- Σ5 (310)[001] symmetric tilt grain boundary in bcc W: PBEsol + Landauer transport (remark: the same calculation in r2SCAN missed its lab check) RA product 1.02 fΩ m², mean reflection coefficient for electrons 49.3 %, specific Landauer conductance (per unit area) 0.4820 ×10¹⁵ S/m²
- bcc Mo(110) / 6 atomic planes of O-terminated monoclinic MoO2(010) / bcc Mo(110) junction, bottom/middle/top, surface cell ratio 12:3:12, ε_max = 2.8%, in-plane rotation of close-packed rows between adjacent crystals 12° (lower interface), 12° (upper interface): PBEsol + Landauer transport (remark: the same calculation in r2SCAN missed its lab check on sharp joins of pure metals; an idealized interface; a layer is distorted or partly rebuilt; a lower structure may exist) RA product 2.90 fΩ m², mean reflection coefficient for electrons 77.9 %, specific Landauer conductance (per unit area) 0.2685 ×10¹⁵ S/m²
- the asymmetric 24.7° tilt grain boundary about [110], (-6 6 5)/(-7 7 1) in CsCl-type NiAl: LAK + Landauer transport (remark: the same calculation in r2SCAN missed its lab check on pure metals' clean boundaries; a lower structure may exist; a form of nearly equal energy has another resistance) RA product 0.811 fΩ m², electron reflection coefficient R (mean), (6̄ 6 5) side incidence 47.0 %, electron reflection coefficient R (mean), (7̄ 7 1) side incidence 45.0 %, specific Landauer conductance (per unit area) 0.5676 ×10¹⁵ S/m²
- hcp Ru(0001) / Rh2Si-terminated MnP-type RhSi(101) junction, bottom → top, 12:3 surface cells, ε_max = 2.1%, close-packed rows ∥: PBEsol + Landauer transport (remark: the same calculation in r2SCAN missed its lab check on sharp joins of pure metals; an idealized interface; sensitive to the cell, as the crystal has few channels) RA product 5.43 fΩ m², mean reflection coefficient for electrons arriving from the bottom Ru layer 92.7 %, mean electron reflection probability, upper RhSi side 38.6 %, specific Landauer conductance (per unit area) 0.1209 ×10¹⁵ S/m²
- the Σ35 (513)[11-2] symmetric tilt grain boundary in fcc Cu: PBEsol + Landauer transport (remark: the same calculation in r2SCAN missed its lab check) RA product 0.104 fΩ m², mean reflection coefficient for electrons 10.8 %, specific Landauer conductance (per unit area) 1.032 ×10¹⁵ S/m²
- (224̄1)[11̄00] symmetric tilt GB in hcp Re: r2SCAN + Landauer transport (remark: this method missed its lab check; a lower structure may exist) RA product 0.947 fΩ m², mean reflection coefficient for electrons 51.5 %, specific Landauer conductance (per unit area) 0.5444 ×10¹⁵ S/m²
- fcc-Cu(111)/melt-quenched-W₂N/fcc-Cu(111) stack with a barrier of about 10 Å, mean of 3 small samples, listed from the bottom up, close-packed rows parallel, the two leads twinned: r2SCAN + Landauer transport (remark: this method missed its lab check on sharp joins of pure metals; a learned potential made the glass) RA product 2.51 fΩ m²
- asymmetric 24.2° tilt grain boundary about [0001], (8 -9 1 0)/(2 -1 -1 0) in hcp Ru: r2SCAN + Landauer transport (remark: this method missed its lab check) RA product 0.751 fΩ m², electron reflection coefficient R (mean), (8 9̄ 1 0) side incidence 50.8 %, electron reflection coefficient R (mean), (2 1̄ 1̄ 0) side incidence 53.4 %, specific Landauer conductance (per unit area) 0.6935 ×10¹⁵ S/m²
- the fcc Ir(111) / 6.9 O atoms per nm² / fcc Ir(111) junction, listed from the bottom up, close-packed rows parallel, the two leads aligned: LAK + Landauer transport (remark: the same calculation in r2SCAN missed its lab check on sharp joins of pure metals; an idealized interface) RA product 0.362 fΩ m², mean reflection coefficient for electrons 40.3 %, specific Landauer conductance (per unit area) 1.111 ×10¹⁵ S/m²
- (224̄1)[11̄00] symmetric tilt GB in hcp Os: r2SCAN + Landauer transport (remark: this method missed its lab check) RA product 0.735 fΩ m², mean reflection coefficient for electrons 47.0 %, specific Landauer conductance (per unit area) 0.6392 ×10¹⁵ S/m²
- Σ27 (115)[1-10] symmetric tilt grain boundary in rock-salt TiN: PBEsol + Landauer transport (remark: the same calculation in r2SCAN missed its lab check on pure metals' clean boundaries) RA product 2.16 fΩ m², mean reflection coefficient for electrons 71.8 %, specific Landauer conductance (per unit area) 0.3327 ×10¹⁵ S/m²
- the antiphase boundary on (0 1 1) with displacement vector 1/2[1 0 0] in fluorite PtAl2: PBEsol+SOC + Landauer transport (remark: the same calculation in r2SCAN missed its lab check on pure metals' clean boundaries) RA product 0.919 fΩ m², mean reflection coefficient for electrons 44.0 %, specific Landauer conductance (per unit area) 0.4790 ×10¹⁵ S/m²
- the asymmetric 54.0° grain boundary (-2 -11 8)/(-4 -1 2) (Σ63) in CsCl-type RuAl: PBEsol + Landauer transport (remark: the same calculation in r2SCAN missed its lab check on pure metals' clean boundaries; a lower structure may exist; a form of nearly equal energy has another resistance) RA product 1.51 fΩ m², electron reflection coefficient R (mean), (2̄ 1̄1 8) side incidence 67.4 %, electron reflection coefficient R (mean), (4̄ 1̄ 2) side incidence 67.0 %, specific Landauer conductance (per unit area) 0.4455 ×10¹⁵ S/m²
- W/TiN/W trilayer of bcc W(110) and approximately 10 Å of TiN quenched from the melt, best of 3 small samples by total energy, bottom/middle/top order, close-packed rows ∥ close-packed rows: PBEsol + Landauer transport (remark: the same calculation in r2SCAN missed its lab check on sharp joins of pure metals; a learned potential made the glass; the film is partly ordered) RA product 3.84 fΩ m², mean reflection coefficient for electrons 77.3 %, specific Landauer conductance (per unit area) 0.2016 ×10¹⁵ S/m²
- structure with 7 atomic layers of bcc molybdenum (110) sandwiched between fcc rhodium (111) leads, films in order from the bottom, supercell of 6/5/6 surface cells, strained ≤ 3% to match, close-packed rows of each film at 19° then 19° to those of the film below, lower and upper leads as twin variants: PBEsol + Landauer transport (remark: the same calculation in r2SCAN missed its lab check on sharp joins of pure metals; an idealized interface) RA product 1.85 fΩ m², mean reflection coefficient for electrons 80.4 %, specific Landauer conductance (per unit area) 0.4358 ×10¹⁵ S/m²
- Σ53 (6-41)[11-2] symmetric tilt grain boundary in fcc Rh: PBEsol + Landauer transport (remark: the same calculation in r2SCAN missed its lab check) RA product 0.351 fΩ m², mean reflection coefficient for electrons 44.9 %, specific Landauer conductance (per unit area) 1.278 ×10¹⁵ S/m²